Calculated properties

- Ga7N2P2As3 (space group R3m), +1.5% biaxial strain in the (0001) plane, other dimensions held: DFT (r2SCAN) (remark: without LO-TO splitting) top optical phonon 588 cm-1